Q: What does r2SCAN+rVV10 give for substitutional manganese on the magnesium site (4-fold site) in Mg₂Mo₃O₈ (space group P6₃mc, No. 186) (1/4 substitution) (remark: doubtful: this method may have relaxed the cell to another structure than the given one)?
A: The largest spin moment on one atom is 4.064 μB.

Task: estimate the SOGGA11 result for Y3MoO6 (space group R-3) (remark: doubtful: the moment doesn't fit the electron count, so bands are partly filled on this k-mesh).
Answer: largest spin moment on one atom 0.320 μB

Task: estimate the TASK result for BaVF₆ (space group R3̄, No. 148).
Answer: largest spin moment on one atom 1.039 μB

Task: estimate the mBEEF result for substitutional vanadium on the copper site in delafossite LaCuO₂ (space group R3̄m, No. 166) (1/8 substitution) (remark: doubtful: differences from other cells or methods may come from unequal k-meshes, smearings or other settings).
Answer: largest spin moment on one atom 1.952 μB

Task: estimate the HSE06 hybrid DFT result for a neutral sulfur vacancy defect in Sr₂Fe₂OS₂F₂ (space group I4/mmm, No. 139) (36-atom host supercell).
Answer: largest spin moment on one atom 3.382 μB

Q: What does HSE06 hybrid DFT give for the (11-20) surface of LaCoPoO6 (space group P312) (5.2 Å film)?
A: The largest spin moment on one atom is 1.405 μB.

Q: What does HISS give for CaNi4O8 (space group R-3m)?
A: The largest spin moment on one atom is 1.744 μB.

Task: estimate the DFT (PBEsol) result for the (112̄0) ZnReF₆ surface (space group R3̄, No. 148) (thickness t = 10.3 Å).
Answer: largest spin moment on one atom 1.668 μB